Crystal & Space group & System & lab value & Functional & Remark & Result \\
\hline
Li₂PO₂N & Aem2 & - & - & r²SCAN & - & density 2.58 g/cm³; energy above competing phases 17 meV/atom; cohesive energy 4.87 eV/atom \\
Al₂AuCa(010) slab & Cmcm & - & - & RPBE & - & adsorption energy of whole N2 in RPBE -0.19 eV \\
MgCa₂O₂Br₂ & I4/mmm & - & - & r²SCAN & - & net moment 0.0 μB/atom \\
Li₃OCl & P4/nmm & - & - & optB86b-vdW & - & volume 12 Å³/atom \\
HfTlSe₂ & R3̄m & - & - & r2SCAN+rVV10 & - & volume 26 Å³/atom \\
(Mo, Nb)-codoped Σ5(310) GB in Cu & - & - & - & GGA-PBE & - & work of separation 2.98 J/m²; segregation energy -1.30 eV per solute; embrittling potency -0.391 eV per solute; segregation energy of the least bound solute -1.20 eV \\
CsThAu4 & P6/mmm & (0001) surface, another cut & - & r²SCAN & - & surface energy 0.4 J/m2 \\
TlCl₃ & P6̄2c & - & - & HSE & - & calculated band gap 2.6 eV \\
AgSrBaGe₂ & Cmcm & - & - & GGA-PBE & - & calculated band gap 0.0 eV \\
Nb-doped (10^19.8 cm⁻³) WS₂ alloyed with 50% WSe₂ and grown at 600 °C with an anion share of 0.7 & - & - & - & VASP (PBEsol with hybrid band edges) & in holes, at the solubility limit & log10 of the doping limit per cm³ 19.66 \\
WO₃(101̄0) slab & P6₃cm & - & WO3 (P21/c): electron affinity 6.4 eV & r2SCAN+rVV10 & - & semilocal ionisation energy 8.62 eV; semilocal electron affinity 6.30 eV \\
AlSb, doped with 10^20.62 cm⁻³ Zn, grown at 700 °C with anion share 0.9 & - & - & - & VASP (PBEsol with hybrid band edges) & - & log10 of the holes per cm³ 19.90; acceptor level 0.0335 eV; supersaturation 0.146 eV \\
BiY₂O₄I & P4/mmm & - & - & r²SCAN & - & density 6.34 g/cm³; energy above competing phases 266 meV/atom; cohesive energy 5.44 eV/atom \\
ZnK₂H₄ & P2₁/m & - & - & DD-r2SCANH with spin-orbit coupling & - & calculated band gap 6.9 eV \\
Th₃Si₂(211) slab & P4/mbm & - & - & r²SCAN & - & surface energy 1.4 J/m2 \\
AlIr₇ & P4/mmm & - & - & r²SCAN & - & volume 14 Å³/atom \\